We ran r2SCAN ΔSCF on HSE06 geometries on a Hf atom (bonded to 1 H at 2.02 Å and 7 O at 2.07 to 2.29 Å; bonded to the added H; 3.7 Å into the orthorhombic Hf0.5Zr0.5O2 from the interface) at interstitial H (charge -1; 4.2 Å into the orthorhombic Hf0.5Zr0.5O2 from the interface) in a stack of orthorhombic Hf0.5Zr0.5O2(100) on amorphous SiO2 (remark: atoms' shifts narrowly missed their lab check; one small model of the interface; the alloy is an ordered stand-in; the frozen core made Hf's shifts 21% too large in test molecules) and found that its core-level Hf 4f binding-energy shift (relative to the same atom without the defect) is -0.29 eV.
We ran HSE06 ΔSCF on HSE06+D3(BJ) geometries on a Hf atom (bonded to 7 O at 2.05 to 2.50 Å and 1 Cl at 2.38 Å; bonded to the added Cl; 2.8 Å into the amorphous HfO2 from the interface) at an O dangling bond (backed by one Hf) with Cl in place of the O (charge 0; 1.2 Å into the amorphous HfO2 from the interface) in a stack of HfO₂ (amorphous) on WSe₂ (monolayer) (remark: atoms' shifts narrowly missed their lab check; one small model of the interface; the frozen core made Hf's shifts 21% too large in test molecules) and found that its core-level Hf 4f binding-energy shift (relative to the same atom without the defect) is 0.25 eV.
When a Hf atom (bonded to 6 O at 2.01 to 2.22 Å; 4.2 Å from the defect's centre; 1.5 Å into the amorphous HfO2 from the interface) at interstitial O (charge -2; 0.3 Å into the amorphous SiO2 from the interface) in a stack of a-HfO₂/a-SiO₂ stack is calculated with r2SCAN ΔSCF on HSE06 geometries (remark: atoms' shifts narrowly missed their lab check; one small model of the interface; includes a wider rearrangement of the stack; atoms move off their sites; the frozen core made Hf's shifts 21% too large in test molecules), the core-level Hf 4f binding-energy shift (relative to the mean line inside the amorphous HfO2 without the defect) is -0.48 eV.
When a Hf atom (bonded to 6 O at 2.06 to 2.19 Å; 2.5 Å from the defect's centre; 3.0 Å into the monoclinic HfO2(010) from the electrode's outer plane) at C on O's site (1.0 Å outside the electrode's outer plane) in a stack of TiN(001)/m-HfO₂(010)/TiN(001) stack with 7.5 extra O atoms per nm² is calculated with r2SCAN ΔSCF (remark: atoms' shifts narrowly missed their lab check; one small model of the interface; includes a wider rearrangement of the stack; atoms move off their sites; the frozen core made Hf's shifts 21% too large in test molecules), the core-level Hf 4f binding-energy shift (relative to the same atom without the defect) is 0.05 eV.